When dissolved Zr in RhAl (space group Pm-3m) (rich limits set by the pure elements or spontaneous vacancies, ignoring other compounds) is calculated with RPBE on r2SCAN geometries (remark: the same calculation in r2SCAN missed its lab check; may not be converged with the cell's size; this route is in doubt), the equilibrium activation energy of diffusion by Rh vacancies, from its most stable site (Rh-rich) is 8.49 eV and the equilibrium activation energy of diffusion by Rh vacancies, from its most stable site (Al-rich) is 3.73 eV. When solute Pd atoms in RhSi (space group Pnma) (element-rich limits at μi = μi(pure element) or where a vacancy formation energy reaches zero, other compounds neglected) is calculated with RPBE on r2SCAN geometries (remark: the same calculation in r2SCAN missed its lab check; this route is in doubt), the equilibrium activation energy of diffusion by Rh vacancies, from its most stable site (Rh-rich) is 5.29 eV and the equilibrium activation energy of diffusion by Rh vacancies, from its most stable site (Si-rich) is 3.71 eV.